When a surface Ga atom (bonded to 4 O, and to F of the adsorbate; 1.9 Å below the adsorbate-free surface's top heavy atom) beside reacted CF2 (split into CF (on Ga and O) and F (on Ga and Zn)) on clean amorphous InGaZnO4 (surface coverage 0.86 nm⁻²) is calculated with r2SCAN+rVV10 (remark: one small patch, and a learned potential made the glass; other products may be lower), the smallest bond length d(Ga–O) is 1.79 Å, the maximum bond distance r_max(Ga–O) is 2.03 Å and the Ga–F(ads) bond length is 2.07 Å.